How well do first-principles methods describe Li3In2(PO4)3 (P21/c)?

Density
- calculated, r2SCAN meta-GGA: 3.8 g/cm³
- lab: 3.78 g/cm³ (β, monoclinic high-temperature modification, calculated from lattice parameters)